Calculated properties

Compound; System; Functional; Remark; Isotropic part of the ⁷⁵As hyperfine interaction [MHz]; ⁷⁵As anisotropic hyperfine constant b (A∥ = a + 2b) [MHz]
cubic GaAs; Ga-on-As antisite adjacent to an As-on-Ga antisite, charge +1, spin 1/2, about Cs symmetry, nucleus: As with 4 Ga at 2.44 to 2.48 Å, 3.98 Å from the atom with the most spin, mean of 2 alike; DD-PBE0 on HSE06 geometries; "probably depends on the cell's size; sensitive to the k-mesh; the isotropic part lacks core polarization"; 35.7; 25.4